Calculated properties

rev-vdW-DF2 gives gaseous Zr(C17H33N2Si2)(Me) (C17H33N2Si2 has SMILES CC(C)(C)[N-][Si](C)(C)c1cc[c-]([Si](C)(C)[N-]C(C)(C)C)c1) (from the crystal with space group P21/c, 4 formula units per primitive cell) a permanent dipole moment of 1.83 D, an average Zr-N bond distance of 2.129 angstrom and an average Zr-C bond distance of 2.441 angstrom.
ωB97M-V without VV10//ωB97X-D3(BJ) gives gaseous SnH(OH)2 (name: hydridodihydroxotin) a permanent dipole moment of 2.52 D.